Calculated properties

PbGeSi₈ (R3m) by PET-MAD-S 1.6 (machine-learned potential) → cell volume per atom 22 A^3/atom
GaInSb₂ (P4/nmm) by PET-OMAD-S (machine-learned potential) (remark: doubtful: the cell is unstable against strain in DFT) → compression modulus 46 GPa